DFT results

breaking of the Si-N bond by H2PO4⁻(aq) in SiN_x modeled as the cluster Si(NHSiH3)F2-NHSiH3, 3 additional explicit H₂O, etchant at 1 mol L⁻¹, associative reaction path | ωB97M-V/C-PCM//B3LYP-D4 (remark: this method missed its lab check) | Gibbs energy of the product complex relative to the separated reactants (25 °C): -35.1 kJ/mol
aqueous cleavage of the Zn-O bond of Zn(OH)(H2O)2-OSn(OH)3 (a cluster model of an oxide of In, Ga, Zn or Sn, such as IGZO or ITO) by acid hydrolysis with H3O⁺, microsolvated by 3 additional H2O, c(etchant) = 1 mol/L, bond hydrolysis | ωB97M-V/C-PCM//B3LYP-D4 (remark: this method missed its lab check; includes the metal's uptake of water; the metal may hold too few waters; forms with a further bridge, which can be much lower, were left out) | Gibbs energy of the product complex relative to the separated reactants (25 °C): -131.4 kJ/mol
aqueous-phase F⁻ + SiH3-SiH3 step cleaving the Si-Si bond (cluster representation of silicon), 2 additional explicit H₂O, etchant at 1 mol L⁻¹, associative reaction path | ωB97M-V/C-PCM//B3LYP-D4 (remark: this method missed its lab check) | Gibbs energy of the product complex relative to the separated reactants (25 °C): -55.1 kJ/mol
SiGe etching by aqueous HF2⁻ plus NH4⁺ (cluster Si(OH)3-GeH3, Si-Ge bond broken), 1 M pre-complexed etchant, +3 explicit H2O, associative route | PBE0-D3(BJ)/SMD//B3LYP-D4 (remark: this method missed its lab check) | Gibbs energy of the product complex relative to the separated reactants (25 °C): -80.6 kJ/mol
aqueous-phase reaction SiF3-SiF3 + OH⁻ (Si–Si cleavage, Si cluster model), 3 additional explicit H₂O, etchant at 1 mol L⁻¹, associative reaction path | r2SCAN-D4/SMD//B3LYP-D4 (remark: this method missed its lab check) | Gibbs energy of the product complex relative to the separated reactants (25 °C): -210.7 kJ/mol
NH3-assisted Si(OH)2F-NHSiH3 + H2O reaction (aqueous Si–N cleavage, silicon nitride cluster model), 3 additional explicit H₂O, etchant at 1 mol L⁻¹, associative reaction path | LC-ωPBE-D3(BJ)/SMD//B3LYP-D4 (remark: this method missed its lab check) | Gibbs energy of the product complex relative to the separated reactants (25 °C): -23.6 kJ/mol
H3PO4-induced scission of the Si–O linkage of Si(OH)3-OH in the aqueous phase, 6 additional explicit H₂O, etchant at 1 mol L⁻¹, associative reaction path | ωB97M-V/C-PCM//B3LYP-D4 (remark: this method missed its lab check) | Gibbs energy of the product complex relative to the separated reactants (25 °C): 19.6 kJ/mol
the aqueous cleavage of the Si-O bond of SiF3-OSi(OH)3 (a cluster model of SiO2) by water, 6 further explicit waters, in pure water, associative path | ωB97M-V/SMD//B3LYP-D4 (remark: this method missed its lab check) | Gibbs energy of the product complex relative to the separated reactants (25 °C): 2.2 kJ/mol
cleavage of the Si–Ge bond by HF in water for the Si(OH)3-Ge(SiH3)3 cluster model of SiGe, 3 additional explicit H₂O, etchant at 1 mol L⁻¹, associative reaction path | ωB97M-V/C-PCM//B3LYP-D4 (remark: this method missed its lab check) | Gibbs energy of the product complex relative to the separated reactants (25 °C): -80.1 kJ/mol
NH3-assisted Si(NH2)(OH)2-N(SiH3)2 + H2O reaction (aqueous Si–N cleavage, silicon nitride cluster model), 3 additional explicit H₂O, etchant at 1 mol L⁻¹, associative reaction path | LC-ωPBE-D3(BJ)/SMD//B3LYP-D4 (remark: this method missed its lab check) | Gibbs energy of the product complex relative to the separated reactants (25 °C): -28.0 kJ/mol
the aqueous cleavage of the In-O bond of In(OH)2(H2O)-OGa(OH)2(H2O) (a cluster model of an oxide of In, Ga, Zn or Sn, such as IGZO or ITO) by HF, 3 further explicit waters, etchant at 1 mol/L, a path on which the metal first binds the new group | r2SCAN-D4/SMD//B3LYP-D4 (remark: this method missed its lab check; includes the metal's uptake of water; the metal may hold too few waters; forms with a further bridge, which can be much lower, were left out) | Gibbs energy of the product complex relative to the separated reactants (25 °C): -70.5 kJ/mol